First-principles data

GGA-PBEsol gives Rb2BaCd2Se2S2 [Cm] an energy of mixing from Rb2BaCd2Se4 and Rb2BaCd2S4 in the C2/m structure of 2.374 meV/atom. As measured, undoped Cu2CdSnS4 (tetragonal, I-42m) has a band gap of 1.39 eV. revM06 predicts that Cr(Cd) in stannite-type CCdTS (1/4 substitution) has a calculated widest gap near the Fermi level of 2.806 eV, a calculated gap between filled and empty levels of 2.806 eV, a net spin moment of the cell of 4 μB and a largest spin moment on one atom of 3.724 μB. HSE predicts that Nb2Si [I4/mcm] has a density of states within about 0.2 eV of the Fermi level of 0.495 states/eV per atom. SOGGA11 gives Sr3Zn3Cd2InGa6 [C2] a density of states within about 0.4 eV of the Fermi level of 0.330 states/eV per atom. HSE06+D3(BJ) gives As substituting for Se (next to 3 Zr) in ZrPtSe2Te2 [P3m1] (1 in 8) a substitution energy of 1.34 eV. rev-vdW-DF2 gives NbPtCu4 [F-43m] (remark: doubtful: the average over energy may be far from the value at the Fermi level itself, and can even change the other way) a density of states within about 0.4 eV of the Fermi level of 0.494 states/eV per atom. HSE gives CaRu2C2 [I4/mmm] a calculated band gap of 0.00 eV. HSE gives the (0001) surface of Hf6In2N [P-3m1] (10.2 Å film) a work function of 4.31 eV.